DFT results

r2SCAN run on ordered Si0.5Ge2.5N4 in R-3m finished: cell volume per atom = 10 Å³ per atom
vdW-DF-cx run on Zn6S5Se in P3m1, P substituting for S (site 3 of 5), 1 in 20 finished: computed widest band gap in the vicinity of the Fermi level = 1.854 eV, computed ε(lowest unoccupied) − ε(highest occupied) = 0.000 eV
LDA run on CoFe, slab cut parallel to the (110) plane, ~12 Å thick, outermost Fe replaced by Pt finished: workfunction = 5.8 eV
r2SCAN run on YLuAl2O6 in R32 finished: electron effective mass = 1.20 m_0
PBE+D3(BJ) run on ordered Hf0.5Zr0.5S2 in P-3m1, neutral O in an interstitial position (O_i), 24-atom supercell at +1.5% (0001) epitaxial strain finished: maximum displacement of a host atom from its unrelaxed position = 0.926 Å
PBEsol run on CrMo3C2N2 in P-6m2, (11-20) face, 7.1 Å thick layer (remark: doubtful) finished: workfunction = 4.1 eV
r2SCAN run on Al5Ga7C3 in P1 finished: electronic density of states near the Fermi level (within about 0.4 eV) = 0.217 states/eV per atom
LDA run on ordered CdSe0.5Te0.5 in P3m1, (11-20) face, 8.9 Å thick layer finished: CBM depth below vacuum = 4.4 eV
revPBE run on HfGeO4 in I41/a, (001) surface, 10.6 Å film finished: valence band maximum below the vacuum level = 7.3 eV
HSE06 run on Sc4Y3N7 in C2/m, neutral Y vacancy (V_Y) (site 2 of 2), periodic cell with 42 atoms (remark: doubtful: the moment doesn't fit the electron count, so bands are partly filled on this k-mesh) finished: computed widest band gap in the vicinity of the Fermi level = 1.161 eV, computed ε(lowest unoccupied) − ε(highest occupied) = 0.000 eV, net spin magnetisation per cell = 1.5 Bohr magnetons, largest local spin magnetic moment μ_spin = 0.258 Bohr magnetons
rSCAN run on AlB2N3 in Cm, neutral Al on the B site (Al_B), 36-atom host supercell, chemical potentials taken from the elemental phases (remark: doubtful: it includes the strain energy of another functional's geometry) finished: defect formation enthalpy ΔHf = 0.9 eV
PBE run on FeCo2Sn3 in Pmma, Ge atom occupying a Sn lattice site (Ge_Sn) (next to 2 Co and 4 Fe), 8.33% Ge doping finished: cell parameter a = 5.225 Å, b = 4.244 Å, lattice parameter c = 9.239 Å, doped-site bond distance d_avg, averaged over the 6 nearest neighbours = 2.534 Å, ΔV_atom/V_atom = -1.759 %